We ran PET-OMat-S (machine-learned potential) on Pb3HgTe4 in P-1 (C2/m order) (remark: doubtful: this method may have relaxed the cell to another structure than the given one) and found that its average volume per atom is 35.3 Å³ per atom. We ran GGA-PBEsol on ZnSnH6 in R-3 and found that its density ρ is 3.380 g/cm^3, its average nearest-neighbour interatomic distance is 1.764 Å, its a-axis length is 5.079 Å, its unit cell dimension c is 12.54 Å and its average of the 2 shortest interatomic distances from the H site is 1.811 Å. We ran r²SCAN on CdHgSeTe in P-4m2 and found that its E_form is -0.42 eV/atom. When SnLaSbO6 in P-31m is calculated with HSE12 (remark: doubtful: it includes the strain energy of another functional's geometry), the energy per atom referenced to the P312 atomic arrangement is 42.26 meV atom⁻¹. We ran r²SCAN on Mn5MgTe6 in P3m1 and found that its E_form is -0.64 eV/atom. We ran GGA-PBEsol on K5AgO2Te in P4/mmm and found that its average volume per atom is 29.2 Å³ per atom. When AlZn2LiSe4 in I-4 is calculated with PET-MAD-S 1.6 (machine-learned potential), the incompressibility is 50 GPa. We ran r²SCAN on Al4Cu3Co in Cmmm and found that its electronic DOS in a window of about ±0.2 eV centered on the Fermi energy is 0.272 states/eV per atom.